Task: estimate the LDA result for GeSiCSn (R3m).
Answer: D(E) averaged from about 0.4 eV below to about 0.4 eV above EF 0.054 states/eV per atom